r²SCAN+rVV10 gives HfSi(210) [Pnma] on AlGaN₂(100) [Pmc2₁] [wurtzite (11-20)] a smallest cross-interface atomic separation of 2.14 Å and an interface dipole of 0.00771 eV.